- FeCoNi in P3m1, (11-20) surface, 3.7 Å film: r²SCAN (remark: doubtful: it includes the strain energy of another functional's geometry) surface energy 2.38 J/m2
- L12 NbZn3 in Pm-3m, neutral vacant niobium site, supercell size: 32 atoms: GGA-PBEsol mean outward shift of the defect site's first shell of neighbours -0.072 Å, largest shift of a host atom 0.072 Å
- CdPtF6 in R-3, indium replacing cadmium, 1/4 substitution: PET-OMat-S (machine-learned potential) substitution energy -0.53 eV
- Ga3Al3As3Sb2P in P31m: r²SCAN volume 24.3 Å³/atom
- (0001)-oriented hexagonal diamond elemental tin surface, slab thickness 15.2 Å, H-passivated: r²SCAN electron affinity 4.44 eV
- L10 AgPd in P4/mmm: EAM (force field) energy of mixing from Ag and Pd in the Fm-3m structure 76.51 meV/atom
- aluminum orthotantalate (AlTaO4) in P2/c: GGA-PBEsol lattice constant a 4.530 Å, lattice constant b 5.455 Å, lattice constant c 4.888 Å
- (11-20)-oriented ZrWC2 surface in P-6m2, 7.6 Å thick film: PET-OMAD-S (machine-learned potential) surface energy 2.67 J/m2
- Y3ScCu4 in Im-3m, neutral antisite yttrium on the copper sublattice, supercell size: 32 atoms: GGA-PBE density of states within about 0.4 eV of the Fermi level 0.855 states/eV per atom
- Si4GeC3 in P-43m, N substituting for Ge, 1 in 4: PET-OMAD-S (machine-learned potential) substitution energy -4.30 eV
- (11-20)-oriented Ga3P2Sb surface in P3m1, 7.9 Å thick film: DFT-LDA electron affinity 4.35 eV
- indium(II) selenide (InSe) in R3m, ultrathin sheet, 3-layer: GGA-PBE theoretical smallest direct gap 0.886 eV [expt.: bulk InSe (rhombohedral, R3m): smallest direct gap = 1.35 eV]
- brucite (MgH2O2): SCAN hole mass (harmonic mean over directions) 1.329 m_e
- NiCu in C2/m, (100) surface, 13.6 Å film: GGA-PBEsol mean distance to the nearest neighbour 2.420 Å, distance between the film's outermost nuclei 12.34 Å, shortest distance between two atoms 2.343 Å
- MoW3Se6Te2, ultrathin sheet: GGA-PBE (remark: doubtful) ionization potential 4.84 eV
- RuIrNiCu in Pmm2: PET-OMat-S (machine-learned potential) shear modulus (Hill average) 110.2 GPa, Young's modulus (Hill average) 285.2 GPa, Poisson's ratio (Hill average) 0.293, longitudinal speed of sound in a polycrystal 5.311 km/s, transverse speed of sound in a polycrystal 2.872 km/s, elastic Debye temperature 406.8 K
- (100)-oriented GaAl2As3 surface in I-4m2, 4.0 Å thick film: HSE06@PBE theoretical smallest direct gap 2.543 eV
- Hf2SSe3 in P-3m1, arsenic replacing sulfur, 1/6 substitution: SevenNet-l3i5+D3(BJ) (machine-learned potential) substitution energy 2.26 eV
- (11-20)-oriented W2Ag surface in P-3m1, 4.6 Å thick film: EAM (force field) surface energy 1.60 J/m2
- MgZn2O3 in Cm, Ga substituting for Zn (site 2 of 4), 1 in 12: GGA-PBE lattice constant a 10.87 Å, lattice constant b 3.283 Å, lattice constant c 9.217 Å, mean distance from the doped site to its 4 nearest neighbours 1.910 Å, change in volume per atom 0.683 %
- strontium hafnium oxide (SrHfO3) in Pnma, (001) slab, 5.7 Å thick film: GGA-PBEsol ionization potential 5.32 eV
- BaSrNb2O6 in P4/mmm, neutral vacant niobium site, supercell size: 30 atoms: GGA-PBE density of states within about 0.4 eV of the Fermi level 0.106 states/eV per atom
- GeSe2 in Fdd2, (010) surface, 22.1 Å film: r²SCAN theoretical band gap 1.36 eV [expt.: bulk GeSe2 (amorphous): optical gap = 2.24 eV (298 K, approximate)]
- In3Ga3P5As in P3m1, neutral In vacancy (next to 4 P), 36-atom cell, from the pure elements: GGA-PBE (remark: doubtful) formation energy 3.53 eV
- Si3CGe2 in P3m1, neutral C vacancy, 24-atom cell: GGA-PBEsol density of states within about 0.4 eV of the Fermi level 0.207 states/eV per atom
- MgCdS2 in P3m1, (11-20) surface, 10.2 Å film: r²SCAN+rVV10 electron affinity 3.65 eV
- Nb2AsP in Imm2: GGA-PBEsol density of states within about 0.4 eV of the Fermi level 0.275 states/eV per atom, shear modulus (Hill average) 107.8 GPa, Young's modulus (Hill average) 272.0 GPa, Poisson's ratio (Hill average) 0.261
- (010)-oriented Ga2AlAs2Sb surface in Imm2, 4.1 Å thick film: LAK electron affinity 3.67 eV
- (10-10)-oriented Hf2CH surface in R-3m, 5.7 Å thick film: GGA-PBEsol surface energy 2.98 J/m2
- In2SeS in R3m, ultrathin sheet, 2-layer: PBE+D3 (remark: doubtful) electron affinity 4.86 eV
- MgCd4ZnTe6 in Cm, In substituting for Cd (site 4 of 4), 1 in 12: GGA-PBE (remark: doubtful) substitution energy 0.78 eV
- (110)-oriented NaCl-type indium(II) telluride surface, 8.7 Å thick film: revPBE+D3(BJ) (remark: doubtful) density of states within about 0.2 eV of the Fermi level 0.446 states/eV per atom